crystal  symmetry  system  functional  result
BeHg3STe3  R3m  -  r²SCAN  formation energy per atom -0.19 eV/atom
A15 Nb3Al  Pm-3n  at 3 GPa  HSE  DOS near EF (about ±0.2 eV) 1.216 states/eV per atom
MnKSb  P4/nmm  -  SCAN  calculated lowest direct bandgap 1.072 eV
Hg2Cs2S3  C2/m  -  r²SCAN  conduction-band effective mass 0.28 m_e